Mo8Ti(110) (I4/mmm) (13.3 Å thick film) was studied in rev-vdW-DF2 (remark: doubtful), where its density of states within about 0.2 eV of the Fermi energy equals 0.798 states/eV per atom.

CuAu2Ta(110) (P4mm) (10.1 Å thick film) was studied in rev-vdW-DF2, where its density of states within about 0.2 eV of the Fermi energy equals 0.662 states/eV per atom.

NiRh2(010) (Pmmn) (9.2 Å thick film) was studied in DFT (PBEsol), where its density of states within about 0.2 eV of the Fermi energy equals 1.759 states/eV per atom, its spin polarization near the Fermi level equals -8.64 % and its maximum local spin moment equals 0.522 μB.

The (100) surface of LaNiGeN (P4/nmm) (5.7 Å film) was studied in DFT (r2SCAN), where its density of states within about 0.2 eV of the Fermi energy equals 0.475 states/eV per atom.

Within DFT (PBEsol), Pd3Ta(100) (P2_1/m) (9.5 Å thick film) is found to have a density of states within about 0.2 eV of the Fermi energy of 0.603 states/eV per atom.

Within r2SCAN+D3(BJ), a sheet of MoReSe4 (Cm) (1 layer) (remark: doubtful: the average over energy may be far from the value at the Fermi level itself, and can even change the other way) is found to have a density of states within about 0.2 eV of the Fermi energy of 0.458 states/eV per atom.

Cu4MnS5(100) (I-4) (4.0 Å thick film) was studied in DFT (r2SCAN), where its density of states within about 0.2 eV of the Fermi energy equals 0.412 states/eV per atom, its spin polarization near the Fermi level equals 0.99 % and its maximum local spin moment equals 2.668 μB.

Within MS1, a (100)-oriented film of TiZrAs (roughly 8 Å in thickness, outermost Ti sites occupied by Ta) is found to have a density of states within about 0.2 eV of the Fermi energy of 0.764 states/eV per atom.